r2SCAN+U gives a (001)-oriented monoclinic CoCu$_{2}$SiO$_{5}$ surface (space group C2/m, No. 12) (Cu-terminated, with 2 O beneath, from the bulk band edges) an EA of 4.67 eV. PBE0 predicts that the Al–Ba complex (AlHf–BaHf) in monoclinic HfO$_{2}$ has a metastable charge-state transition level (2−/3−) referenced to the VBM of 2.68 eV. hybrid DFT (HSE06) predicts that Ru diffusing interstitially in tetragonal TiSrO$_{3}$ (q=+4, unpaired electrons: 2) (remark: The search reached its limit of time before it had tried every likely hop, so a lower path is likelier than usual; The test that the top is a first-order saddle didn't settle; this method missed its lab check) has an energy barrier for migration in three dimensions of 0.64 eV. r2SCAN with HSE06 band edges gives a Se self-interstitial (Se$_{i}$) in tetragonal Zn$_{5}$TeSe$_{4}$ (space group I$\bar{4}$m2, No. 119) (in the growth that favours it most) a formation energy with the Fermi level at midgap of 2.55 eV. r2SCAN+rVV10 gives a (10$\bar{1}$2)-oriented trigonal GeAs$_{4}$Se$_{7}$ surface (space group P$\bar{3}$m1, No. 164) (terminated by a half-occupied layer of GeSe, with AsSe beneath, from the bulk band edges) an EA of 4.58 eV. PBE0 gives Y on Hf's site next to Y on Hf's site in HfZrO4 (space group Pc) (an ordered alloy) a charge-state transition level (0/2−) referenced to the VBM of 1.16 eV. r2SCAN with HSE06 band edges gives O incorporated on the Sb sublattice (OSb) in cubic PtTmSb (space group F$\bar{4}$3m, No. 216) (in the growth that favours it most) a defect formation energy at the valence band maximum (q = +1) of 4.93 eV, a defect formation energy at the valence band maximum (q = 0) of 4.51 eV, a defect formation energy at the valence band maximum (q = -1) of 4.53 eV, a defect formation energy at the valence band maximum (q = -2) of 5.34 eV and a defect formation energy at the valence band maximum (q = -3) of 6.41 eV. PBE0 gives the Hf–S complex (HfGa–SO) in monoclinic Ga$_{2}$O$_{3}$ (remark: Hf_Ga–S_O(+5) may not be converged; the host may rearrange around Hf_Ga–S_O(+5)) a charge-state transition level (5+/3+) referenced to the VBM of 1.29 eV. r2SCAN+U predicts that a (100)-oriented orthorhombic BaMnO$_{4}$B surface (space group Pnma, No. 62) (terminated by a half-occupied layer of O, with B beneath) has a surface energy σ of 0.61 J/m2. hybrid DFT (HSE06) gives Li on Ga's site next to Li on Ga's site in wurtzite GaN (space group P63mc) (remark: Li_Ga–Li_Ga(-4) may not be converged) an E$_{bind}$ (isolated defects minus complex) for Li$_{Ga}^{2-}$ + Li$_{Ga}^{2-}$ → (Li$_{Ga}$–Li$_{Ga}$)$^{4-}$ of -1.99 eV. DFT (r2SCAN) gives a (001)-oriented tetragonal Ta$_{2}$La$_{2}$SrN$_{6}$ surface (space group I4/mmm, No. 139) (terminated by a half-occupied layer of Sr, with 2 N beneath, from the bulk band edges) (remark: The ionisation energy lies outside the usual range, so it may be wrong) an EA of 0.88 eV. r2SCAN+rVV10 with HSE06 band edges predicts that C incorporated on the Sb sublattice (CSb) in hexagonal antiperovskite Ba$_{3}$SbN has a 0–0 transition energy for hole capture starting from charge state -1 of 0.89 eV, a reorganization energy for hole capture by the q = -1 defect of 0.34 eV, a mean phonon energy ħω for hole capture at q = -1 of 28 meV, a crossing-point barrier for nonradiative multiphonon hole capture by the center in charge state -1 of 0.23 eV, a PL peak position for radiative hole capture by the -1 charge state of 0.55 eV and an emission FWHM at room temperature for hole capture in charge state -1 of 0.32 eV. r2SCAN+rVV10 gives a (10$\bar{1}$)-oriented monoclinic UO$_{5}$Se surface (space group P2$_{1}$/m, No. 11) (terminated by Se (out of O$_{2}$Se), with 2 O, 2 O (out of O$_{2}$Se) and O beneath, from the bulk band edges) an ionisation energy of 7.28 eV. r2SCAN with HSE06 band edges gives Co on Cu's site in Cu2InAlS4 (space group I-4) (site 2a at 0 0 0) (remark: further charges may be stable) a number of unpaired electrons per defect of charge +1 of 3 and a number of unpaired electrons per defect of charge 0 of 2. PBE0 gives Ag on Zn's site next to a vacancy of O in wurtzite ZnO (space group P63mc) an E$_{bind}$ (isolated defects minus complex) for Ag$_{Zn}^{0}$ + V$_{O}^{2+}$ → (Ag$_{Zn}$–V$_{O}$)$^{2+}$ of 0.85 eV, an E$_{bind}$ (isolated defects minus complex) for Ag$_{Zn}^{-}$ + V$_{O}^{2+}$ → (Ag$_{Zn}$–V$_{O}$)$^{+}$ of 1.75 eV and an E$_{bind}$ (isolated defects minus complex) for Ag$_{Zn}^{-}$ + V$_{O}^{0}$ → (Ag$_{Zn}$–V$_{O}$)$^{-}$ of 1.72 eV. hybrid DFT (HSE06) predicts that Mg incorporated on the In sublattice (MgIn) in orthorhombic InAsS$_{3}$ (space group Pnma, No. 62) has a charge-state transition level (+/−) referenced to the VBM of 0.78 eV and a charge-state transition level (+/−) under the CBM of 0.88 eV. r2SCAN+rVV10 gives a (0001)-oriented hexagonal Mn$_{2}$Ba$_{2}$Sb$_{2}$O surface (space group P6$_{3}$/mmc, No. 194) (BaO-terminated, with Mn beneath, from the bulk band edges) an EA of 0.97 eV. DFT (r2SCAN) predicts that a random alloy of Ta0.222Nb0.778Ge2 (space group P6222) has an enthalpy of mixing of -0.6 meV/atom, an alloy interaction parameter of -0.011 eV per shared site, a ρ of 8.84 g/cm3 and a deviation from Vegard's law, (V − V$_{Vegard}$)/V$_{Vegard}$ of 0.0 %. DFT (r2SCAN) predicts that a (110)-oriented cubic Co$_{21}$Ge$_{2}$B$_{6}$ surface (space group Fm$\bar{3}$m, No. 225) (terminated by 5 Co, with 2 B beneath and, on the other side, Co$_{7}$Ge$_{2}$B$_{2}$-terminated, with 5 Co beneath) has a mean specific surface energy of 2.47 J/m2 and an azimuthally averaged mean surface stress (tensile > 0) of 1.6 N/m. DFT (r2SCAN) predicts that a (101)-oriented tetragonal Cu$_{3}$Y$_{5}$ surface (space group P4/mmm, No. 123) (Cu-terminated, with Cu and Cu beneath and, on the other side, Y-terminated, with Y, Y, Y and Y beneath) has a mean specific surface energy of 1.33 J/m2 and an azimuthally averaged mean surface stress (tensile > 0) of 0.5 N/m. r2SCAN+rVV10 predicts that a (101)-oriented tetragonal SnGa$_{4}$Sb$_{2}$Se surface (space group I$\bar{4}$2m, No. 121) (terminated by a half-occupied layer of Se, with Ga beneath, from the bulk band edges) has an EA of 4.54 eV. r2SCAN+rVV10 gives Sb4Te2S (space group R-3m) an E$_{form}$ of -0.12 eV per atom. hybrid DFT (HSE06) gives a (010)-oriented monoclinic MnNaF$_{4}$ surface (space group P2$_{1}$/c, No. 14) (F-terminated, with F and NaMn beneath, from the bulk band edges) an EA of 4.90 eV. DFT (r2SCAN) gives hexagonal CrScC$_{2}$ (space group P6$_{3}$/mmc, No. 194) a d$_{NN}$(C–C) of 1.53 angstrom, a shortest Cr–C bond length of 2.03 angstrom and a shortest Sc–C bond length of 2.40 angstrom. DFT (r2SCAN) gives a (110)-oriented cubic GaAuTi$_{6}$ surface (space group Pm$\bar{3}$, No. 200) (terminated by 2 Ti, with AuGa beneath and, on the other side, terminated by 2 Ti, with 2 Ti and AuGa beneath) a mean specific surface energy of 2.16 J/m2 and an azimuthally averaged mean surface stress (tensile > 0) of 0.6 N/m. RPA+ on r2SCAN's orbitals gives Br diffusing interstitially in ordered zinc-blende GaInAs$_{2}$ (q=-1) (remark: not checked against measurements) an energy barrier for diffusion within the (0 0 1) plane of 1.00 eV. r2SCAN+rVV10 with HSE06 band edges predicts that interstitial Se in MgZnSe2 (space group Pmn21) has a number of unpaired electrons per defect of charge +1 of 1, a number of unpaired electrons per defect of charge 0 of 0.00 and a number of unpaired electrons per defect of charge -2 of 0.00. DFT (r2SCAN) predicts that a (10$\bar{1}$3)-oriented trigonal Ti$_{3}$Hf$_{2}$N$_{4}$ surface (space group P$\bar{3}$m1, No. 164) (Ti-terminated, with HfN$_{2}$, Ti and HfN$_{2}$ beneath) has a tensile surface stress τ averaged over in-plane directions of 3.2 N/m. r2SCAN with HSE06 band edges gives a Mg self-interstitial (Mg$_{i}$) in rock-salt MgO (in the growth that favours it most) (remark: further charges may be stable) a formation energy with the Fermi level at midgap of 5.67 eV. DFT (r2SCAN) gives a neutral P vacancy (VP) in stillwellite-type BaBPO$_{5}$ (P-rich) an E$_{f}$ of 11.86 eV. r2SCAN+rVV10 predicts that the (40-1) surface of C4H5LiO2 (space group C2/c) (ending in H (out of H2C) over HC (out of H2C) and LiH2C2O) has a tensile surface stress τ averaged over in-plane directions of -0.1 N/m. hybrid DFT (HSE06) gives a (10$\bar{1}$1)-oriented rhombohedral PtAg$_{2}$F$_{6}$ surface (space group R$\bar{3}$, No. 148) (F-terminated, with Ag beneath, from the bulk band edges) an EA of 3.87 eV.